First-principles data

B2 YRh [Pm-3m] was studied in r2SCAN+rVV10, where its energy required to separate the solid into free neutral atoms equals 5.95 eV per atom.